Computed values

1. bare (111)-oriented aluminum surface, surface Al atom (bonded to 9 Al, and to 2 O of the adsorbate; 0.1 Å above the adsorbate-free surface's top heavy atom) beside the adsorbed product of the step O2 → O* + O* (O2 dissociates at its O-O bond), surface coverage 0.91 nm⁻²: r2SCAN ΔSCF on r2SCAN+rVV10 geometries (remark: its lab check passed, but had no case like this; the product may have lower forms) Al 2p3/2 BE (vs. E_F, one-point calibration to experiment) 73.59 eV, aluminum 2p3/2 core-electron binding energy shift (ΔCEBE) from the same level in the substrate 0.94 eV, Al 2p3/2 BE shift from the substrate line (initial-state part only) 0.52 eV, final-state contribution to the Al 2p3/2 core-level shift relative to the substrate peak 0.42 eV